Calculated properties

Task: estimate the r²SCAN+rVV10 result for PbPtCl6 in R-3m.
Answer: average volume per atom 26.6 A^3/atom

Task: estimate the r2SCAN meta-GGA result for Pd4KS8 in P-1.
Answer: average volume per atom 26.6 A^3/atom

Task: estimate the r²SCAN+D4 result for IrSe2Br in Pnma.
Answer: average volume per atom 21.2 A^3/atom

Task: estimate the r2SCAN meta-GGA result for TcNbN in P4/nmm (NSP calculation).
Answer: average volume per atom 12.0 A^3/atom

Task: estimate the HSE06 hybrid DFT result for PbFCl-type LaSeF.
Answer: average volume per atom 20.6 A^3/atom

Q: What does r2SCAN meta-GGA give for WTaN in P4/nmm?
A: The average volume per atom is 12.4 A^3/atom.

Task: estimate the r²SCAN+rVV10 result for Au2PS2 in C2/m.
Answer: average volume per atom 21.9 A^3/atom

Q: What does r2SCAN meta-GGA give for NaGeAsO5 in P1?
A: The average volume per atom is 11.0 A^3/atom.

Task: estimate the r²SCAN+rVV10 result for Mg2BaAs2 in I4/mmm.
Answer: average volume per atom 25.5 A^3/atom

Task: estimate the r2SCAN meta-GGA result for IrCaO4 in Fdd2.
Answer: average volume per atom 12.5 A^3/atom

Q: What does r²SCAN+rVV10 give for TlRbTe in P213?
A: The average volume per atom is 42.7 A^3/atom.

Q: What does r2SCAN meta-GGA give for Pb9Pd in I4/m?
A: The average volume per atom is 30.1 A^3/atom.